Computed values

SnHgSeTe (space group Pmm2), +1.5% uniaxial strain along [010]; LDA (VWN); density of states within about 0.2 eV of the Fermi level 0.215 states/eV per atom; mean Fermi velocity 6.486 10⁵ m/s
β-tin Si; GGA-PBE; density of states within about 0.2 eV of the Fermi level 0.345 states/eV per atom; mean Fermi velocity 12.87 10⁵ m/s
MoCoSi$_4$ (space group R-3m); LAK; density of states within about 0.2 eV of the Fermi level 0.323 states/eV per atom
NiPbC (space group F-43m); GGA-PBEsol; density of states within about 0.2 eV of the Fermi level 0.544 states/eV per atom; mean Fermi velocity 5.420 10⁵ m/s
CdHgO2 (space group P4/mmm); r²SCAN; density of states within about 0.2 eV of the Fermi level 0.140 states/eV per atom
strontium ruthenium tin oxide (Sr₂RuSnO₆) (space group #87), [001] axis strained uniaxially by -1.6%; GGA-PBE; density of states within about 0.2 eV of the Fermi level 0.352 states/eV per atom; spin polarisation near the Fermi level -99.74 %; largest spin moment on one atom 1.413 μB; energy relative to the unstrained cell 2.105 meV/atom; uniaxial stress, positive in tension -3.694 GPa
CoPdB (space group Ima2); GGA-PBEsol; density of states within about 0.2 eV of the Fermi level 0.945 states/eV per atom; spin polarisation near the Fermi level -43.76 %; largest spin moment on one atom 0.686 μB
SnSi$_3$C$_2$Ge$_2$ (space group Cmm2), at 2.5 GPa; GFN1-xTB (tight binding); density of states within about 0.2 eV of the Fermi level 0.260 states/eV per atom